According to HISS, hafnium-site nickel (Ni_Hf) in monoclinic HfO2 (spin magnetic moments of 1 and 2 μB in charge states -1 and -2, respectively) (remark: the spin is unsure; such barriers missed their lab check, and real ones can be far lower) has a classical e⁻ capture barrier (CCD curve crossing, q_initial = -1) of 2.16 eV.